Calculated properties

According to r²SCAN+rVV10, an O-for-Se substitution (O(Se)) in Ge4SeS3 (No. 2) (an ordered alloy) has a d_min(O–Ge), q = 0 of 1.99 angstrom, a displacement of O from the lattice site in charge state 0 of 0.61 angstrom, a d_min(O–Ge), q = -2 of 1.95 angstrom and a displacement of O from the lattice site in charge state -2 of 1.33 angstrom.
According to DD-RSH-CAM, an O-for-Te substitution (O(Te)) in alpha-GeTe has a d_min(O–Ge), q = -3 of 1.88 angstrom and a displacement of O from the lattice site in charge state -3 of 1.15 angstrom.